First-principles data

Compound & System & Functional & Remark & Thermochemical threshold at 0 K [eV] \\
\hline
dissociative electron attachment to gas-phase RhCl(CO)$_2$ yielding Cl⁻ and Rh(CO)$_2$ & - & CCSD(T)//ωB97X-D3(BJ) & not checked against measurements & 0.22 \\
gas-phase reaction e + InO$_2$ → InO + O⁺ + 2e & - & B2GP-PLYP-D3(BJ)//ωB97X-D3(BJ) & not checked against measurements & 16.01 \\
the gas-phase ion-pair formation e⁻ + AlHPh → AlPh⁺ + H⁻ + e⁻ & - & CCSD(T)//ωB97X-D3(BJ) & not checked against measurements & 8.91 \\
gas-phase dissociative ionization e⁻ + Mo(CO)4(CNMe) → Mo(CO)3(CNMe) + CO⁺ + 2 e⁻ & CNMe: methyl isocyanide & ωB97M-V//ωB97X-D3(BJ) & not checked against measurements & 15.71 \\